DFT results

Q: What does r²SCAN+rVV10 give for (cyclopentadienyl)tris(dimethylamido)hafnium adsorbed on a full inhibitor layer of butyltrihydroxysilane (bound by Si(nBu)(OH)3 → SiC4H11O3* + ½ H2; 5.1 per nm²) on clean ruthenium (0001) surface (1.57 nm² surface unit cell)?
A: The shortest Hf–H distance between the molecule and an inhibitor (Hf in the molecule, H in the inhibitor) is 3.11 Å, the vertical distance of the precursor's Hf above the undisturbed layer's highest heavy atom is 2.7 Å and the net Bader charge of the adsorbed molecule is 0.02 e.

Task: estimate the r²SCAN+rVV10 result for tetrakis(dimethylamido)hafnium adsorbed on a full inhibitor layer of aniline (bound by aniline + OH* → C6H6N* + H2O; 4.6 per nm²) on hydroxylated monoclinic HfO2(-111), with 2.3 terminal OH and 2.3 bridging OH per nm² (1.31 nm² cell).
Answer: shortest Hf–H distance between the molecule and an inhibitor (Hf in the molecule, H in the inhibitor) 3.01 Å, vertical distance of the precursor's Hf above the undisturbed layer's highest heavy atom 3.7 Å and net Bader charge of the adsorbed molecule 0.01 e

Q: What does r²SCAN+rVV10 give for (cyclopentadienyl)tris(dimethylamido)hafnium adsorbed on a full inhibitor layer of butanethiol (bound by BuSH → C4H9S* + ½ H2; 6.1 per nm²) on bare W(110) (1.48 nm² cell)?
A: The shortest Hf–H distance between the molecule and an inhibitor (Hf in the molecule, H in the inhibitor) is 3.34 Å, the vertical distance of the precursor's Hf above the undisturbed layer's highest heavy atom is 4.2 Å and the net Bader charge of the adsorbed molecule is 0.01 e.

Task: estimate the r²SCAN+rVV10 result for HfCl4 adsorbed on a full inhibitor layer of butanethiol (bound by BuSH → C4H9S* + ½ H2; 5.6 per nm²), less one molecule per cell, on clean copper (110) surface (1.08 nm² surface unit cell).
Answer: shortest Hf–H distance between the molecule and an inhibitor (Hf in the molecule, H in the inhibitor) 3.09 Å, vertical distance of the precursor's Hf above the undisturbed layer's highest heavy atom 1.4 Å and net Bader charge of the adsorbed molecule 0.01 e

Q: What does r²SCAN+rVV10 give for HfCl4 adsorbed on a full inhibitor layer of butanethiol (bound by BuSH → C4H9S* + ½ H2; 5.0 per nm²) on O-precovered Mo(110) (θ = 0.5 ML, threefold hollows, 2×1 structure) (1.82 nm² surface unit cell)?
A: The shortest Hf–H distance between the molecule and an inhibitor (Hf in the molecule, H in the inhibitor) is 2.87 Å, the vertical distance of the precursor's Hf above the undisturbed layer's highest heavy atom is 1.5 Å and the net Bader charge of the adsorbed molecule is 0.00 e.